Calculated properties

compound	symmetry	system	functional	result
MgVO3	Cmcm, orthorhombic	Ni-on-vanadium substitution, 25% Ni	r2SCAN meta-GGA	lattice constant a 5.251 Å; lattice constant b 10.09 Å; lattice constant c 5.229 Å; mean distance from the doped site to its nearest neighbour 1.732 Å; change in volume per atom -0.143 %
Zr2Al3(110)	P4/m, tetragonal	18.7 Å film	PET-OMAD-S (machine-learned potential)	surface energy 2.16 J/m2